Calculated properties

When the elementary step MoO₂F₂* + H* → MoO₂F* + HF* on Mo(110) is calculated with harmonic transition-state theory on rev-vdW-DF2 (remark: this method missed its lab check on barriers; only an estimate, as no saddle converged), the log10 of the forward rate constant in s⁻¹ (200 °C, per site at unit coverages) is -5.1, the log10 of the forward rate constant in s⁻¹ (300 °C, per site at unit coverages) is -1.6, the log10 of the forward rate constant in s⁻¹ (400 °C, per site at unit coverages) is 0.9 and the log10 of the backward rate constant in s⁻¹ (300 °C, per site at unit coverages) is 9.1.
When the H-elimination step cyclo[C(CH₂CH₃)(O)CHCCHCH]* → cyclo[C(CH₂CH₃)(O)CCCHCH]* + H* on an Rh(211) slab is calculated with harmonic transition-state theory on rev-vdW-DF2 (remark: this method missed its lab check on barriers), the log10 of the forward rate constant in s⁻¹ (200 °C) is 9.2, the log10 of the forward rate constant in s⁻¹ (300 °C) is 10.0, the log10 of the forward rate constant in s⁻¹ (400 °C) is 10.5 and the log10 of the backward rate constant in s⁻¹ (300 °C, per site at unit coverages) is 6.7.
We ran harmonic transition-state theory on r2SCAN+rVV10//rev-vdW-DF2 on the reaction Ir(C2H5)Cl2* → IrCl2* + C2H5* on Ir(111) (remark: the same calculation in rev-vdW-DF2 missed its lab check on barriers; only an estimate, as no saddle converged) and found that its log10 of the forward rate constant in s⁻¹ (200 °C) is 8.2, its log10 of the forward rate constant in s⁻¹ (300 °C) is 8.9 and its log10 of the forward rate constant in s⁻¹ (400 °C) is 9.5.
When the reaction Ru(PhEt)(chd)* → Ru(cyclo[CH2CHCHCHCHCH])(PhEt)* + H* on Ru(0001) precovered with 5.0 O per nm² (1.59 nm² cell, PhEt: ethylbenzene, chd: 1,3-cyclohexadiene) is calculated with harmonic transition-state theory on RPBE//rev-vdW-DF2 (remark: may be too fast, as any rise to the separated fragments isn't counted; the reactant is unbound in this method, so this means little), the log10 of the forward rate constant in s⁻¹ (200 °C) is 3.6, the log10 of the forward rate constant in s⁻¹ (300 °C) is 5.2 and the log10 of the forward rate constant in s⁻¹ (400 °C) is 6.4.
We ran harmonic transition-state theory on RPBE//rev-vdW-DF2 on dissociation of adsorbed CH₃CH(CH₃)O into CH₃CHCH₃* and O* on Si-terminated C54 TiSi₂(111) and found that its log10 of the forward rate constant in s⁻¹ (200 °C) is 1.3, its log10 of the forward rate constant in s⁻¹ (300 °C) is 3.5, its log10 of the forward rate constant in s⁻¹ (400 °C) is 5.0 and its log10 of the backward rate constant in s⁻¹ (300 °C, per site at unit coverages) is -2.1.
When CH₃NH* dissociation to CH₂NH* + H* on the NiSi(111) surface exposing both Ni and Si is calculated with harmonic transition-state theory on rev-vdW-DF2 (remark: this method missed its lab check on barriers; the barrier may be too low, as DFT didn't follow the whole path), the log10 of the forward rate constant in s⁻¹ (200 °C) is 2.8, the log10 of the forward rate constant in s⁻¹ (300 °C) is 4.3, the log10 of the forward rate constant in s⁻¹ (400 °C) is 5.4 and the log10 of the backward rate constant in s⁻¹ (300 °C, per site at unit coverages) is 1.6.
When the splitting of surface-bound CH₃CH into surface-bound CH₂CH and one hydrogen adatom on the molybdenum/silicon-terminated (110) face of tetragonal MoSi₂ is calculated with harmonic transition-state theory on rev-vdW-DF2 (remark: this method missed its lab check on barriers), the log10 of the forward rate constant in s⁻¹ (200 °C) is 7.3, the log10 of the forward rate constant in s⁻¹ (300 °C) is 8.2, the log10 of the forward rate constant in s⁻¹ (400 °C) is 8.9 and the log10 of the backward rate constant in s⁻¹ (300 °C, per site at unit coverages) is 8.7.
We ran harmonic transition-state theory on optB88-vdW//rev-vdW-DF2 on the reaction CH2NC(CH3)NC* → CHNC(CH3)NC* + H* on Ni(111) (remark: the same calculation in rev-vdW-DF2 missed its lab check on barriers) and found that its log10 of the forward rate constant in s⁻¹ (200 °C) is 7.7, its log10 of the forward rate constant in s⁻¹ (300 °C) is 8.7, its log10 of the forward rate constant in s⁻¹ (400 °C) is 9.4 and its log10 of the backward rate constant in s⁻¹ (300 °C, per site at unit coverages) is 7.4.
When SiH₂F₂* dissociation to SiHF₂* + H* on Si-terminated IrSi(011) (cell axes ordered b < a < c) is calculated with harmonic transition-state theory on rev-vdW-DF2 (remark: this method missed its lab check on barriers; the path may rise further; only an estimate, as no saddle converged; further bonds break past the saddle), the log10 of the forward rate constant in s⁻¹ (200 °C) is 11.1, the log10 of the forward rate constant in s⁻¹ (300 °C) is 11.2, the log10 of the forward rate constant in s⁻¹ (400 °C) is 11.3, the log10 of the backward rate constant in s⁻¹ (300 °C, per site at unit coverages) is -1.6 and the log10 of the reaction probability per collision from the gas (300 °C) is -1.8.